Simulation summary

When the reaction Ru(tmm)(CO)3 → C7H5O3Ru* + H* (by C-H scission; Ru(tmm)(CO)3 = tricarbonyl(trimethylenemethane)ruthenium) on bare Cu(111) (0.88 nm² cell) is calculated with optB88-vdW//r2SCAN+rVV10 (remark: r2SCAN+rVV10 missed its lab check on barriers; a lower, reacted state exists), the transition-state energy relative to the adsorbed state is 0.84 eV.
When the reaction Ru(acac)3 → Ru(acac)2* + acac* (Ru(acac)3 = tris(acetylacetonato)ruthenium) on bare Ru(0001) surface (1.57 nm² surface unit cell, gas-phase pressure of 10 Pa) is calculated with transition-state theory on rev-vdW-DF2//r2SCAN+rVV10 (remark: this method missed its lab check on sticking probabilities; a higher saddle may lie on the way; crowded by its periodic images; the adsorbed molecule has a nearly broken bond), the lg(k/s⁻¹) for the reaction starting from the adsorbed state, 250 °C is 3.8.
When the reaction Mo(PhEt)2 → Mo(PhEt)* + PhEt (Mo(PhEt)2 = bis(ethylbenzene)molybdenum) on amorphous HfO₂ surface with an OH density of 6.7 nm⁻² (1.19 nm² surface unit cell, gas-phase pressure of 10 Pa) is calculated with transition-state theory on HSE06-D3(BJ)//r2SCAN+rVV10 (remark: not checked against measurements; one patch of a glass that a learned potential made; with estimated vibrations), the k_B T² d ln k_des/dT for the gaseous product at 250 °C is 0.77 eV and the log10 k in s⁻¹ for the product desorption step at 250 °C is 7.6.
When the reaction [C5H8N]* + Ru(tmm)(CO)3 → [C5H8N]Ru(tmm)(CO)2* + CO (Ru(tmm)(CO)3 = tricarbonyl(trimethylenemethane)ruthenium) at a full inhibitor layer of pentanenitrile (bound by BuCN → C5H8N* + ½ H2; 2.8 per nm²) on clean TiN(100) (1.78 nm² surface unit cell, gas-phase pressure of 10 Pa) is calculated with transition-state theory on optB88-vdW//r2SCAN+rVV10 (remark: not checked against measurements; its electronic state is in doubt; with estimated vibrations), the log10 of net reaction events per site per second at 150 °C, disregarding competing reactions is -12.0, the log10 of net reaction events per site per second at 250 °C, disregarding competing reactions is -10.1 and the log10 of net reaction events per site per second at 350 °C, disregarding competing reactions is -8.9.
When the reaction Si-H* + RuO4 → Si-(RuO4·H)* on α-cristobalite SiO2(101) with 4.9 Si-H per nm² (1.63 nm² cell) is calculated with r2SCAN+rVV10 (remark: this method missed its lab check on barriers; a lower, reacted state exists), the transition-state energy relative to the adsorbed state is 0.45 eV.
When the reaction HfCl4 → HfCl3* + Cl* at a full inhibitor layer of aniline (bound by aniline → C6H6N* + ½ H2; 2.7 per nm²) on bare W(110) surface (1.48 nm² of surface per supercell) is calculated with r2SCAN+rVV10 (remark: not checked against measurements), the ΔE_rxn (separated reactants → adsorbed products) is -1.32 eV.